Computed values

formula & symmetry & system & method & remark & result \\
\hline
gas-phase reaction AlH2(CF3) → AlH(CF3) + H & - & - & a collision-limit estimate on r2SCAN-D4//PBE0-D3(BJ) & not checked against measurements & log10 of an upper bound on the high-pressure rate constant in s⁻¹ (200 °C) -20.3 \\
Al (aluminum) & Fm-3m, no. 225 & pair of fluorine atoms substituting for aluminum in off-center positions, 108 atoms in the defect-free supercell & PBEsol on rescaled r2SCAN geometries & not checked against measurements; may include binding to the vacancy beside F; the two sharing one site, which wasn't tried, may be lower; the interaction reaches far, so further shells and periodic images may matter; only an order of magnitude, with no vibrational entropy & log10 of the equilibrium pairing constant (the pairs' concentration over the product of the lone atoms', all per host atom, in dilute solution at 100 °C) 11.2 \\